First-principles data

PBEsol predicts that Na substituting for Ag in SrAg2GeS4 (space group I222) (1 in 8) has a substitution energy of -1.59 eV.

BLYP gives the (010) surface of NbPd2 (space group Immm) (7.8 Å film) a work function of 3.82 eV.

r2SCAN+rVV10 predicts that Ni3Si (trinickel silicide) (space group I4/mmm) has a theoretical band gap of 0.00 eV. In the lab, Ni3Si (Pm-3m) shows a band gap of 0 eV (metallic, no gap).

r2SCAN+D3(BJ) predicts that Hf2TiO6 (space group P4_2/mnm) has an energy of formation of -3.62 eV/atom.

HSE06 gives the (100) RuCo2CuAl4 surface (space group I4/mmm) (film 9.8 angstroms in thickness) a density of states within about 0.2 eV of the Fermi level of 0.218 states/eV per atom, a spin polarisation near the Fermi level of 0.41 % and a largest spin moment on one atom of 1.649 μB.

r2SCAN+rVV10 gives Co substituting for Nb (4-fold site) in gamma-Nb4N3 (space group I4/mmm) (5% Co) a density of states within about 0.4 eV of the Fermi level of 0.385 states/eV per atom, a spin polarisation near the Fermi level of -3.89 %, a net spin moment of the cell of 1.666 μB and a largest spin moment on one atom of 1.702 μB.

EAM (force field) predicts that the (010) Fe5NiAl6 surface (space group Cmmm) (film 18.1 angstroms in thickness) has a surface energy of 1.25 J/m2.

rVV10 predicts that an arsenic dopant on a tantalum site (14-fold site) in Ta2Se (space group P4/nmm) (on 1 of 16 sublattice sites) has a density of states within about 0.4 eV of the Fermi level of 0.612 states/eV per atom.